Calculated properties

RPBE on rescaled r2SCAN geometries gives an excess boron atom in a-Ta2N (in one cell, at the highest saddle of the easiest endless path, with nearby atoms N 1.55, Ta 2.19, Ta 2.20, Ta 2.31, Ta 2.33, Ta 2.34, Ta 2.77 Å away, without zero-point energy) (remark: not checked against measurements; an unconverged hop may be higher; for H in metallic glasses such barriers are mostly above the measured ones; a learned potential made the glass) an activation energy of permeation (per atom, from α-rhombohedral B) of 1.53 eV and a diffusion activation energy of 2.54 eV.

rev-vdW-DF2 predicts that the reaction SiH2Cl* → SiH2* + Cl* on Ru(0001) (remark: this method missed its lab check) has an energy barrier for the surface reaction from the adsorbed initial state of 0.29 eV.

transition-state theory on rev-vdW-DF2//r2SCAN+rVV10 gives the reaction O-H* + APTES → O-Si(OEt)2(C3H8N)* + EtOH (APTES = (3-aminopropyl)triethoxysilane) on a-SiO2 (4.1 OH/nm²) (supercell area 1.45 nm², p_gas = 10 Pa) (remark: this method missed its lab check on sticking probabilities; a lower path may exist; one patch of a glass that a learned potential made; the slab has a lower form; with estimated vibrations) a log10 of the net rate per site in s⁻¹ at 150 °C, ignoring competing reactions of -0.8, a log10 of the net rate per site in s⁻¹ at 250 °C, ignoring competing reactions of -0.5, a log10 of the net rate per site in s⁻¹ at 350 °C, ignoring competing reactions of -1.2 and a log10 of the net rate per site in s⁻¹ at 450 °C, ignoring competing reactions of -1.6.

r2SCAN+rVV10 gives the reaction OH* + iPrOH → OiPr* + H2O (iPrOH = isopropanol) on amorphous HfO2 with 6.7 OH per nm² (1.19 nm² cell) (remark: one patch of a glass that a learned potential made) a Bader charge on the reacting Hf atom in the transition state of 2.74 e and a Bader charge on the reacting H atom in the transition state of 0.62 e.

scalar-relativistic r2SCAN predicts that the Sb + La system (two neutral atoms in free space) (interaction energy as a fraction of the bare internuclear repulsion, lowest state identified) (remark: not checked against measurements) has a Coulomb screening function at an internuclear distance of 0.35 Å of 0.0857, a Coulomb screening function at an internuclear distance of 0.4 Å of 0.0682, a Coulomb screening function at an internuclear distance of 0.45 Å of 0.0549, a Coulomb screening function at an internuclear distance of 0.5 Å of 0.0446, a Coulomb screening function at an internuclear distance of 0.6 Å of 0.0293 and a Coulomb screening function at an internuclear distance of 0.7 Å of 0.0205.

rev-vdW-DF2//r2SCAN+rVV10 predicts that the reaction HfCp(NMe2)3 → C11H22HfN3* + H* (by C-H scission; HfCp(NMe2)3 = (cyclopentadienyl)tris(dimethylamido)hafnium) at a full inhibitor layer of trimethylamine (bound by NMe3 → C3H8N* + ½ H2; 3.4 per nm²) on bare W(110) (1.48 nm² cell) (remark: not checked against measurements; a product has no bond to the surface, and might desorb; the inhibitors move aside, over an unknown barrier) has a ΔE_rxn (separated reactants → adsorbed products) of 0.79 eV.

harmonic transition-state theory on RPBE//rev-vdW-DF2 gives the reaction CH2* → CH* + H* on Si-terminated tetragonal MoSi2(112) a log10 k_f(200 °C) in s⁻¹ of 5.7, a log10 k_f(300 °C) in s⁻¹ of 7.0 and a log10 k_f(400 °C) in s⁻¹ of 7.9.

ωB97M-V//ωB97X-D3(BJ) gives dissociative electron attachment to gas-phase TiF(OH)3 yielding Ti(OH)3⁻ + F (remark: not checked against measurements) a thermochemical threshold at 0 K of 5.47 eV.

rev-vdW-DF2 gives the carbon atom adsorbed on the (111) surface of palladium (C areal density 1.7 nm⁻², minimum-energy site) a maximum host-atom displacement of 0.10 Å and a host deformation energy of 0.10 eV.

r2SCAN+rVV10 gives a silicon dangling bond back-bonded to three carbon atoms near the interface of SiO2 with the (11-20) face of 4H-SiC (0.8 Å into the 4H-SiC from interface 2, total charge 0, reaction: Si• + H2 → Si-H + H) (remark: one path at one site in one model; the H2 is bound to the site; the same calculation in HSE06 missed its lab check) an activation barrier in the forward direction of 0.09 eV, a back-reaction barrier, E_b,rev of 0.05 eV and a reaction energy of 0.04 eV.

r2SCAN+rVV10 gives Mn substituting for Mo adjacent to V_Te in free-standing monolayer 2H-MoTe2 (remark: not checked against measurements) an association energy (neutral defects, energy cost of separating the pair) of 0.91 eV.

B2GP-PLYP-D3(BJ)//ωB97X-D3(BJ) predicts that the polar dissociation of an isolated RhO(OH)2 molecule to RhO(OH)⁺ and OH⁻ by electron impact (remark: not checked against measurements; spin-contaminated) has a thermochemical threshold at 0 K of 11.01 eV.